Pd2SnS6 [C2/m, no. 12]; HSE06+D3(BJ); calculated lowest direct bandgap 1.468 eV
C11H17NO3 [P1], at 4 GPa; DD-RSH-CAM; calculated lowest direct bandgap 7.497 eV
GaSCl [Amm2, no. 38], (001)-plane biaxial strain: +1.5%, cell clamped out of plane; rev-vdW-DF2; calculated lowest direct bandgap 2.660 eV
C4H5N3O5 [P-1], +1.5% biaxial strain in the (001) plane, other dimensions held; rVV10; calculated lowest direct bandgap 2.510 eV
CuAlTiSe4 [I-4]; HSE06; calculated lowest direct bandgap 2.373 eV; optical transition energy (median) 5.017 eV
Mg2Zn2SSe3 [R3m, no. 160]; HSE06; calculated lowest direct bandgap 2.737 eV
NaBrI6 [R-3m, no. 166]; DD-RSH-CAM; calculated lowest direct bandgap 2.556 eV
Mg3Zn5S8 [R3m, no. 160]; HSE06; calculated lowest direct bandgap 3.570 eV
TiO2(B) [C2/m, no. 12]; HSE06; calculated lowest direct bandgap 4.648 eV; vs observed: TiO2 (anatase, I41/amd): smallest direct gap 3.5 eV
Te2O2SeS [Pm, no. 6], (001)-plane biaxial strain: +2%, cell clamped out of plane; rev-vdW-DF2 (remark: doubtful: it relaxed to a cell whose proportions differ from the given one's by over 8%); calculated lowest direct bandgap 1.188 eV
KCs3I4 [Cmmm, no. 65], fixed KTl3I4 cell; HSE06; calculated lowest direct bandgap 5.086 eV
CaWS4 [P2/c, no. 13]; WC; calculated lowest direct bandgap 0.639 eV
Ca2NCl [R-3m], +3% shear strain between [1-100] and [11-20]; HSE06@PBE; calculated lowest direct bandgap 3.628 eV
RbBr3 [R-3m, no. 166], fixed KBr3 cell; PBEsol; calculated lowest direct bandgap 2.441 eV
InAl3N4 [Pm, no. 6], (001)-plane biaxial strain: +1%; r²SCAN; calculated lowest direct bandgap 2.581 eV
Ga2Si2O7 [C2/m, no. 12], -2.4% [001] uniaxial strain; HSE06; calculated lowest direct bandgap 5.668 eV
TiSiC2 [P63mc, no. 186], -1.5% [11-20] uniaxial strain; HSE03; calculated lowest direct bandgap 1.793 eV
BiSbS3, two-dimensional structure; HSE06@PBE; calculated lowest direct bandgap 1.777 eV
CaBi2GeO6 [R3, no. 146], fixed CaBi2NbO6 cell; HSE06; calculated lowest direct bandgap 3.768 eV; optical transition energy (median) 7.065 eV
Cu3AgCd2Si2Se4Te4 [C2]; HSE06; calculated lowest direct bandgap 1.078 eV
C4H10N2O2 [Pnma, no. 62], (100)-plane biaxial strain: -0.8%; HSE06+D3; calculated lowest direct bandgap 6.182 eV; directionally averaged hole effective mass (harmonic mean) 3.615 m₀; energy relative to the unstrained structure 0.245 meV/atom; average in-plane stress (tensile positive) -0.301 GPa
rhombohedral BiFeO3 [R3c, no. 161]; HSE06; calculated lowest direct bandgap 3.207 eV; maximum site-projected spin moment 4.110 μ_B; vs observed: ordered moment 3.7 μB (perovskite, for Fe, neutron diffraction)
Tl2GeSe3 [P-1, no. 2]; optB88-vdW; calculated lowest direct bandgap 1.088 eV; vs observed: band gap 1.7 eV (triclinic)
Cd3Hg5O8 [P1]; HSE06+D3(BJ); calculated lowest direct bandgap 1.589 eV
BaSrInSbO6 [F-43m, no. 216]; r²SCAN; calculated lowest direct bandgap 1.843 eV
InGaZnO4 [R3m], +3% biaxial strain in the (11-20) plane; HSE06; calculated lowest direct bandgap 2.641 eV; vs observed: unstrained InGaZnO4 (R-3m): band gap 3.5 eV (single crystal)
BaZrSn2O7 [C2, no. 5]; r²SCAN; calculated lowest direct bandgap 3.062 eV
Ga4Al2AsSb5 [C2, no. 5], (001)-plane biaxial strain: -0.5%; M06-2X; calculated lowest direct bandgap 3.386 eV
CSe2 [P42/mnm, no. 136]; HSE06+D3; calculated lowest direct bandgap 3.193 eV
C4H20Cl6Ir2O6 [P-1, no. 2], +1.5% [100] uniaxial strain; HSE12; calculated lowest direct bandgap 4.307 eV
Sr4SbNBr2 [P21/m, no. 11]; HSE06; calculated lowest direct bandgap 1.044 eV
Ba3SrTaNbO9 [P3m1, no. 156], (0001)-plane biaxial strain: +1%; HSE06; calculated lowest direct bandgap 4.707 eV; energy relative to the unstrained structure 1.460 meV/atom; average in-plane stress (tensile positive) 1.905 GPa